{"compound": "an isolated pair of neutral Si and Mn atoms", "system": "lowest electronic state found, the interaction energy over the bare nuclei's repulsion", "method": "scalar-relativistic r²SCAN", "remark": "not checked against measurements", "screening function at an interatomic distance of 1 Å": 0.0119, "screening function at an interatomic distance of 1.1 Å": 0.00811, "screening function at an interatomic distance of 1.2 Å": 0.00563, "screening function at an interatomic distance of 1.3 Å": 0.00385, "screening function at an interatomic distance of 1.4 Å": 0.00253, "screening function at an interatomic distance of 1.5 Å": 0.00153}
{"compound": "isolated neutral Ne–Cr atom pair", "system": "lowest state found, V(r)/(Z_1Z_2e²/4πε_0r)", "method": "scalar-relativistic r²SCAN", "remark": "not checked against measurements", "screening function at an interatomic distance of 1.5 Å": 0.00230, "screening function at an interatomic distance of 1.6 Å": 0.00167, "screening function at an interatomic distance of 1.8 Å": 0.000833, "screening function at an interatomic distance of 2 Å": 0.000444, "screening function at an interatomic distance of 2.2 Å": 0.000251, "screening function at an interatomic distance of 2.4 Å": 0.000147}
{"compound": "isolated neutral Zn–Hg atom pair", "system": "lowest state found, V(r)/(Z_1Z_2e²/4πε_0r)", "method": "scalar-relativistic r²SCAN", "remark": "not checked against measurements", "screening function at an interatomic distance of 1.4 Å": 0.00140, "screening function at an interatomic distance of 1.5 Å": 0.000973, "screening function at an interatomic distance of 1.6 Å": 0.000676, "screening function at an interatomic distance of 1.8 Å": 0.000321, "screening function at an interatomic distance of 2 Å": 0.000148, "screening function at an interatomic distance of 2.2 Å": 6.39e-05}
{"compound": "isolated neutral Ga–W atom pair", "system": "lowest state found, V(r)/(Z_1Z_2e²/4πε_0r)", "method": "scalar-relativistic r²SCAN", "remark": "not checked against measurements; lacks spin-orbit coupling, which matters here", "screening function at an interatomic distance of 1 Å": 0.00515, "screening function at an interatomic distance of 1.1 Å": 0.00357, "screening function at an interatomic distance of 1.2 Å": 0.00247, "screening function at an interatomic distance of 1.3 Å": 0.00171, "screening function at an interatomic distance of 1.4 Å": 0.00118, "screening function at an interatomic distance of 1.5 Å": 0.000806}
{"compound": "isolated neutral Ar–Ga atom pair", "system": "lowest state found, V(r)/(Z_1Z_2e²/4πε_0r)", "method": "scalar-relativistic r²SCAN", "remark": "not checked against measurements", "screening function at an interatomic distance of 0.2 Å": 0.260, "screening function at an interatomic distance of 0.25 Å": 0.200, "screening function at an interatomic distance of 0.3 Å": 0.155, "screening function at an interatomic distance of 0.35 Å": 0.122, "screening function at an interatomic distance of 0.4 Å": 0.0990, "screening function at an interatomic distance of 0.45 Å": 0.0819}
{"compound": "isolated neutral Ca–Zr atom pair", "system": "lowest state found, V(r)/(Z_1Z_2e²/4πε_0r)", "method": "scalar-relativistic r²SCAN", "remark": "not checked against measurements; r2SCAN's free Zr atom has a configuration that isn't the lowest in CCSD(T)", "screening function at an interatomic distance of 1.6 Å": 0.00152, "screening function at an interatomic distance of 1.8 Å": 0.000714, "screening function at an interatomic distance of 2 Å": 0.000294, "screening function at an interatomic distance of 2.2 Å": 5.36e-05, "screening function at an interatomic distance of 2.4 Å": -9.32e-05, "screening function at an interatomic distance of 2.6 Å": -0.000179}
{"compound": "isolated neutral Ge–As atom pair", "system": "lowest state found, V(r)/(Z_1Z_2e²/4πε_0r)", "method": "scalar-relativistic r²SCAN", "remark": "not checked against measurements", "screening function at an interatomic distance of 1.2 Å": 0.00335, "screening function at an interatomic distance of 1.3 Å": 0.00225, "screening function at an interatomic distance of 1.4 Å": 0.00144, "screening function at an interatomic distance of 1.5 Å": 0.000838, "screening function at an interatomic distance of 1.6 Å": 0.000401, "screening function at an interatomic distance of 1.8 Å": -0.000131}
{"compound": "isolated neutral Ga–Tl atom pair", "system": "lowest state found, V(r)/(Z_1Z_2e²/4πε_0r)", "method": "scalar-relativistic r²SCAN", "remark": "not checked against measurements; lacks spin-orbit coupling, which matters here", "screening function at an interatomic distance of 1.8 Å": 0.000241, "screening function at an interatomic distance of 2 Å": 5.89e-05, "screening function at an interatomic distance of 2.2 Å": -3.25e-05, "screening function at an interatomic distance of 2.4 Å": -7.53e-05}
{"compound": "isolated neutral He–Ar atom pair", "system": "lowest state found, V(r)/(Z_1Z_2e²/4πε_0r)", "method": "scalar-relativistic r²SCAN", "remark": "this method missed its lab check on noble gases' repulsion below 80 eV", "screening function at an interatomic distance of 0.05 Å": 0.715, "screening function at an interatomic distance of 0.07 Å": 0.641, "screening function at an interatomic distance of 0.1 Å": 0.547, "screening function at an interatomic distance of 0.125 Å": 0.484, "screening function at an interatomic distance of 0.15 Å": 0.432, "screening function at an interatomic distance of 0.2 Å": 0.355}
{"compound": "isolated neutral Pd–Pt atom pair", "system": "lowest state found, V(r)/(Z_1Z_2e²/4πε_0r)", "method": "scalar-relativistic r²SCAN", "remark": "not checked against measurements", "screening function at an interatomic distance of 0.4 Å": 0.0621, "screening function at an interatomic distance of 0.45 Å": 0.0484, "screening function at an interatomic distance of 0.5 Å": 0.0384, "screening function at an interatomic distance of 0.6 Å": 0.0252, "screening function at an interatomic distance of 0.7 Å": 0.0169, "screening function at an interatomic distance of 0.8 Å": 0.0112}
{"compound": "isolated neutral P–Ar atom pair", "system": "lowest state found, V(r)/(Z_1Z_2e²/4πε_0r)", "method": "scalar-relativistic r²SCAN", "remark": "not checked against measurements", "screening function at an interatomic distance of 2.8 Å": 0.000240, "screening function at an interatomic distance of 3 Å": 0.000129, "screening function at an interatomic distance of 3.25 Å": 5.36e-05, "screening function at an interatomic distance of 3.5 Å": 1.74e-05}
{"compound": "an isolated pair of neutral S and Xe atoms", "system": "lowest electronic state found, the interaction energy over the bare nuclei's repulsion", "method": "scalar-relativistic r²SCAN", "remark": "not checked against measurements", "screening function at an interatomic distance of 1.2 Å": 0.00754, "screening function at an interatomic distance of 1.3 Å": 0.00551, "screening function at an interatomic distance of 1.4 Å": 0.00394, "screening function at an interatomic distance of 1.5 Å": 0.00276, "screening function at an interatomic distance of 1.6 Å": 0.00190, "screening function at an interatomic distance of 1.8 Å": 0.000844}
{"compound": "isolated neutral Cr–Ru atom pair", "system": "lowest state found, V(r)/(Z_1Z_2e²/4πε_0r)", "method": "scalar-relativistic r²SCAN", "remark": "not checked against measurements", "screening function at an interatomic distance of 0.6 Å": 0.0383, "screening function at an interatomic distance of 0.7 Å": 0.0244, "screening function at an interatomic distance of 0.8 Å": 0.0155, "screening function at an interatomic distance of 0.9 Å": 0.0100, "screening function at an interatomic distance of 1 Å": 0.00652, "screening function at an interatomic distance of 1.1 Å": 0.00417}
{"compound": "isolated neutral Ag–W atom pair", "system": "lowest state found, V(r)/(Z_1Z_2e²/4πε_0r)", "method": "scalar-relativistic r²SCAN", "remark": "not checked against measurements; lacks spin-orbit coupling, which matters here", "screening function at an interatomic distance of 1.8 Å": 0.000219, "screening function at an interatomic distance of 2 Å": 5.94e-05, "screening function at an interatomic distance of 2.2 Å": -2.26e-05, "screening function at an interatomic distance of 2.4 Å": -6.23e-05}
{"compound": "isolated neutral Fe–I atom pair", "system": "lowest state found, V(r)/(Z_1Z_2e²/4πε_0r)", "method": "scalar-relativistic r²SCAN", "remark": "not checked against measurements", "screening function at an interatomic distance of 2.2 Å": -0.000284}
{"compound": "isolated neutral Ne–Ga atom pair", "system": "lowest state found, V(r)/(Z_1Z_2e²/4πε_0r)", "method": "scalar-relativistic r²SCAN", "remark": "not checked against measurements", "screening function at an interatomic distance of 2.8 Å": 1.7e-05}
{"compound": "an isolated pair of neutral Cs and Re atoms", "system": "lowest electronic state found, the interaction energy over the bare nuclei's repulsion", "method": "scalar-relativistic r²SCAN", "remark": "not checked against measurements", "screening function at an interatomic distance of 0.4 Å": 0.0586, "screening function at an interatomic distance of 0.45 Å": 0.0457, "screening function at an interatomic distance of 0.5 Å": 0.0365, "screening function at an interatomic distance of 0.6 Å": 0.0242, "screening function at an interatomic distance of 0.7 Å": 0.0163, "screening function at an interatomic distance of 0.8 Å": 0.0111}
{"compound": "isolated neutral Kr–Rb atom pair", "system": "lowest state found, V(r)/(Z_1Z_2e²/4πε_0r)", "method": "scalar-relativistic r²SCAN", "remark": "not checked against measurements", "screening function at an interatomic distance of 0.7 Å": 0.0246, "screening function at an interatomic distance of 0.8 Å": 0.0177, "screening function at an interatomic distance of 0.9 Å": 0.0132, "screening function at an interatomic distance of 1 Å": 0.0100, "screening function at an interatomic distance of 1.1 Å": 0.00765, "screening function at an interatomic distance of 1.2 Å": 0.00591}
{"compound": "isolated neutral He–Ni atom pair", "system": "lowest state found, V(r)/(Z_1Z_2e²/4πε_0r)", "method": "scalar-relativistic r²SCAN", "remark": "not checked against measurements", "screening function at an interatomic distance of 1.2 Å": 0.00385, "screening function at an interatomic distance of 1.3 Å": 0.00268, "screening function at an interatomic distance of 1.4 Å": 0.00201, "screening function at an interatomic distance of 1.5 Å": 0.00149, "screening function at an interatomic distance of 1.6 Å": 0.00114, "screening function at an interatomic distance of 1.8 Å": 0.000786}
{"compound": "isolated neutral He–Pt atom pair", "system": "lowest state found, V(r)/(Z_1Z_2e²/4πε_0r)", "method": "scalar-relativistic r²SCAN", "remark": "not checked against measurements; lacks spin-orbit coupling, which matters here", "screening function at an interatomic distance of 2 Å": 0.000252, "screening function at an interatomic distance of 2.2 Å": 0.000161, "screening function at an interatomic distance of 2.4 Å": 0.000107, "screening function at an interatomic distance of 2.6 Å": 7.38e-05}
{"compound": "isolated neutral Cu–Pb atom pair", "system": "lowest state found, V(r)/(Z_1Z_2e²/4πε_0r)", "method": "scalar-relativistic r²SCAN", "remark": "not checked against measurements; lacks spin-orbit coupling, which matters here", "screening function at an interatomic distance of 1 Å": 0.00579, "screening function at an interatomic distance of 1.1 Å": 0.00401, "screening function at an interatomic distance of 1.2 Å": 0.00274, "screening function at an interatomic distance of 1.3 Å": 0.00186, "screening function at an interatomic distance of 1.4 Å": 0.00125, "screening function at an interatomic distance of 1.5 Å": 0.000830}
{"compound": "isolated neutral Ar–Sc atom pair", "system": "lowest state found, V(r)/(Z_1Z_2e²/4πε_0r)", "method": "scalar-relativistic r²SCAN", "remark": "not checked against measurements", "screening function at an interatomic distance of 1.8 Å": 0.00159, "screening function at an interatomic distance of 2 Å": 0.000832, "screening function at an interatomic distance of 2.2 Å": 0.000452, "screening function at an interatomic distance of 2.4 Å": 0.000269, "screening function at an interatomic distance of 2.6 Å": 0.000171, "screening function at an interatomic distance of 2.8 Å": 0.000117}
{"compound": "isolated neutral H–Rh atom pair", "system": "lowest state found, V(r)/(Z_1Z_2e²/4πε_0r)", "method": "scalar-relativistic r²SCAN", "remark": "not checked against measurements", "screening function at an interatomic distance of 1.2 Å": -0.00253, "screening function at an interatomic distance of 1.3 Å": -0.00473}
{"compound": "isolated neutral N–Ta atom pair", "system": "lowest state found, V(r)/(Z_1Z_2e²/4πε_0r)", "method": "scalar-relativistic r²SCAN", "remark": "not checked against measurements; lacks spin-orbit coupling, which matters here", "screening function at an interatomic distance of 1.4 Å": -0.000590, "screening function at an interatomic distance of 1.5 Å": -0.00110}
{"compound": "isolated neutral He–Mn atom pair", "system": "lowest state found, V(r)/(Z_1Z_2e²/4πε_0r)", "method": "scalar-relativistic r²SCAN", "remark": "not checked against measurements", "screening function at an interatomic distance of 3.25 Å": 0.000250}
{"compound": "isolated neutral Ne–In atom pair", "system": "lowest state found, V(r)/(Z_1Z_2e²/4πε_0r)", "method": "scalar-relativistic r²SCAN", "remark": "not checked against measurements", "screening function at an interatomic distance of 1.8 Å": 0.000696, "screening function at an interatomic distance of 2 Å": 0.000360, "screening function at an interatomic distance of 2.2 Å": 0.000187, "screening function at an interatomic distance of 2.4 Å": 9.5e-05, "screening function at an interatomic distance of 2.6 Å": 4.54e-05, "screening function at an interatomic distance of 2.8 Å": 1.89e-05}
{"compound": "isolated neutral P–Nb atom pair", "system": "lowest state found, V(r)/(Z_1Z_2e²/4πε_0r)", "method": "scalar-relativistic r²SCAN", "remark": "not checked against measurements", "screening function at an interatomic distance of 0.5 Å": 0.0662, "screening function at an interatomic distance of 0.6 Å": 0.0451, "screening function at an interatomic distance of 0.7 Å": 0.0325, "screening function at an interatomic distance of 0.8 Å": 0.0239, "screening function at an interatomic distance of 0.9 Å": 0.0175, "screening function at an interatomic distance of 1 Å": 0.0125}
{"compound": "isolated neutral Ti–Ga atom pair", "system": "lowest state found, V(r)/(Z_1Z_2e²/4πε_0r)", "method": "scalar-relativistic r²SCAN", "remark": "not checked against measurements; r2SCAN's free Ti atom has a configuration that isn't the lowest in CCSD(T)", "screening function at an interatomic distance of 0.9 Å": 0.0135, "screening function at an interatomic distance of 1 Å": 0.00966, "screening function at an interatomic distance of 1.1 Å": 0.00686, "screening function at an interatomic distance of 1.2 Å": 0.00480, "screening function at an interatomic distance of 1.3 Å": 0.00337, "screening function at an interatomic distance of 1.4 Å": 0.00237}
{"compound": "isolated neutral Be–Cr atom pair", "system": "lowest state found, V(r)/(Z_1Z_2e²/4πε_0r)", "method": "scalar-relativistic r²SCAN", "remark": "not checked against measurements", "screening function at an interatomic distance of 1.3 Å": 0.00615, "screening function at an interatomic distance of 1.4 Å": 0.00464, "screening function at an interatomic distance of 1.5 Å": 0.00347, "screening function at an interatomic distance of 1.6 Å": 0.00254, "screening function at an interatomic distance of 1.8 Å": 0.000680, "screening function at an interatomic distance of 2 Å": -0.000610}
{"compound": "isolated system of two neutral sodium atoms", "system": "lowest state found, V(r)/(Z_1Z_2e²/4πε_0r)", "method": "scalar-relativistic r²SCAN", "remark": "not checked against measurements", "screening function at an interatomic distance of 0.8 Å": 0.0424, "screening function at an interatomic distance of 0.9 Å": 0.0291, "screening function at an interatomic distance of 1 Å": 0.0197, "screening function at an interatomic distance of 1.1 Å": 0.0135, "screening function at an interatomic distance of 1.2 Å": 0.00928, "screening function at an interatomic distance of 1.3 Å": 0.00652}
{"compound": "an isolated pair of neutral Ar and Ca atoms", "system": "lowest electronic state found, the interaction energy over the bare nuclei's repulsion", "method": "scalar-relativistic r²SCAN", "remark": "not checked against measurements", "screening function at an interatomic distance of 1.1 Å": 0.0140, "screening function at an interatomic distance of 1.2 Å": 0.0110, "screening function at an interatomic distance of 1.3 Å": 0.00854, "screening function at an interatomic distance of 1.4 Å": 0.00660, "screening function at an interatomic distance of 1.5 Å": 0.00506, "screening function at an interatomic distance of 1.6 Å": 0.00383}
{"compound": "an isolated pair of neutral Li and Re atoms", "system": "lowest electronic state found, the interaction energy over the bare nuclei's repulsion", "method": "scalar-relativistic r²SCAN", "remark": "not checked against measurements", "screening function at an interatomic distance of 0.125 Å": 0.362, "screening function at an interatomic distance of 0.15 Å": 0.310, "screening function at an interatomic distance of 0.2 Å": 0.228, "screening function at an interatomic distance of 0.25 Å": 0.173, "screening function at an interatomic distance of 0.3 Å": 0.136, "screening function at an interatomic distance of 0.35 Å": 0.108}